Simulation summary

We ran HSE06 on r2SCAN geometries on an O atom (bonded to 1 In, 1 Ga and 2 Zn; 3.85 Å from the defect) at interstitial H (charge -1; as a hydroxyl; nearest metals Zn at 2.4 Å, Zn at 2.5 Å, Ga at 2.5 Å, Ga at 2.5 Å and In at 2.8 Å) in amorphous InGaZnO4 (remark: such values missed their lab check; a learned potential made the glass; metals trap two of the electrons, and in HSE06 such forms are almost never as stable as charge +1) and found that its ¹⁷O C_Q is -3.02 MHz.